Calculated properties

According to r²SCAN, Au$_6$HfMg (space group C2/m, monoclinic) has a ratio of absorption cross-section to particle volume for a small sphere suspended in water at wavelengths of 400 to 700 nm of 16 μm²/μm³ and a ratio of absorption cross-section to particle volume for a small sphere suspended in water at wavelengths of 700 to 1350 nm of 3.9 μm²/μm³.
According to r²SCAN, In$_5$Ir$_9$B$_4$ (space group P$\bar{6}$2m, hexagonal) has a ratio of absorption cross-section to particle volume for a small sphere suspended in water at wavelengths of 400 to 700 nm of 16 μm²/μm³ and a ratio of absorption cross-section to particle volume for a small sphere suspended in water at wavelengths of 700 to 1350 nm of 4.7 μm²/μm³.
According to r²SCAN, Y$_2$SrGe$_2$ (space group P4/mbm, tetragonal) has a ratio of absorption cross-section to particle volume for a small sphere suspended in water at wavelengths of 400 to 700 nm of 14 μm²/μm³ and a ratio of absorption cross-section to particle volume for a small sphere suspended in water at wavelengths of 700 to 1350 nm of 4.8 μm²/μm³.
At the r²SCAN level, ZrYSi$_2$ (space group Amm2, orthorhombic) shows a ratio of absorption cross-section to particle volume for a small sphere suspended in water at wavelengths of 400 to 700 nm of 13 μm²/μm³ and a ratio of absorption cross-section to particle volume for a small sphere suspended in water at wavelengths of 700 to 1350 nm of 6.2 μm²/μm³.